Simulation summary

Q: What does WC give for trigonal Pt-Bi compound PtBi2 (space group P-3m1) (remark: doubtful: it includes the strain energy of another functional's geometry)?
A: The energy relative to the P31m structure is 26.94 meV/atom.